First-principles data

Compound, Symmetry, System, Theory, Volume [Å³/atom]
NaAgH2O2, "Pm, No. 6", -, DFT-PBE, 12
SnSi6C7, "R3m, No. 160", +1% biaxial strain in the (0001) plane, DFT (r2SCAN), 11